crystal; space group; system; theory; remark; result
σ-AlTa₂; -; +1.2% isotropic strain within the (110) plane; DFT-PBEsol; -; "mean density of states in a window of roughly ±0.4 eV centred on EF 0.637 states/eV per atom; strain energy Es 5.133 meV/atom; mean in-plane normal stress in the tension-positive convention 4.083 GPa"
Mg₈SSe₇; P3m1; -3% isotropic strain within the (0001) plane; evGW0@r2SCAN; -; calculated min. direct gap 4.444 eV
BaTiH4; R-3m; -; DFT-PBEsol; -; "density ρ 4.672 g/cm³; average distance from each atom to its closest neighbor 2.002 Å; lattice constant a 3.444 Å; cell parameter along the c axis 19.65 Å; mean Ba-site bond distance (CN = 8) 2.552 Å"
AlSc₄Mg₃; P4/mmm; -; rVV10; -; atomic volume 21.9 A^3/atom
Li2UO4; Cmmm; -; revPBE0; "doubtful: it relaxed to a cell whose proportions differ from the given one's by over 8%; without LO-TO splitting"; maximum zone-center phonon frequency (no LO-TO splitting) 782 1/cm
SnClI; Pnma; -; DD-RSH-CAM; -; calculated min. direct gap 3.393 eV
GaAlNp; P6/mmm; 40% unlike-species pairs, P6/mmm ordering; DFT (LDA); -; atomic volume 17.3 A^3/atom
SnFeLaN; P4/nmm; AFM, alternating (100) planes; DFT-PBEsol; -; magnetic moment 0.00 μB per atom
Bi₄Sc₂O₉; C2/m; -; vdW-DF-C09; -; calculated band gap Eg 1.04 eV
C14H4S12; P21; -2.4% uniaxial strain along [100]; PET-MAD-S 1.6+D3(BJ) (machine-learned potential); -; "strain energy Es 0.619 meV/atom; axial stress under uniaxial loading (tensile positive) -0.596 GPa"
Pb3FeNb2O9; P-3m1; -; DFT-r2SCAN; doubtful; mean density of states in a window of roughly ±0.4 eV centred on EF 0.172 states/eV per atom
CuAu I; -; -1.5% isotropic strain within the (100) plane; DFT (LDA); -; "mean density of states in a window of roughly ±0.2 eV centred on EF 0.303 states/eV per atom; Fermi-surface average of vF 10.99 10⁵ m/s"
Fr₂TeCl₆; Fm-3m; +2.4% isotropic strain within the (110) plane; CAM-B3LYP; -; "calculated min. direct gap 6.338 eV; median optical transition energy 12.20 eV"
AlAu₇; Fm-3m; -; mBEEF; -; atomic volume 16.6 A^3/atom
PbSiN₂; I-42d; -; LAK; -; atomic volume 13.9 A^3/atom
MgPbSrH₆; P3m1; shear strain of +3.6% between the [0001] and [1-100] directions; WC; -; calculated band gap Eg 1.21 eV
Fe4IrGa5; P4/mmm; -; DFT-r2SCAN; -; magnetic moment 0.77 μB per atom
CuCaSrO₂F₂; Cmcm; -; r2SCAN+rVV10; -; E_form -2.96 eV/atom
Cu₃S₂Se; R3m; -; DFT-HSE06; -; E_form -0.07 eV/atom
Hg₂ZnCd₃O₆; C2/c; -; DFT-PBEsol; -; atomic volume 14.4 A^3/atom
B2 cobalt monosilicide; -; -3% isotropic strain within the (001) plane; WC; -; atomic volume 10.6 A^3/atom
ZnMnSrAs; P4/nmm; -; MACE-MPA-0 (machine-learned potential); -; bulk elastic modulus 57 GPa
Ti5Co6Cu; Immm; -1.5% uniaxial strain along [001]; DFT-r2SCAN; -; atomic volume 12.4 A^3/atom
Ni₂TaB₄; Immm; pressure: 3 GPa; DFT-HSE06; -; mean density of states in a window of roughly ±0.2 eV centred on EF 0.251 states/eV per atom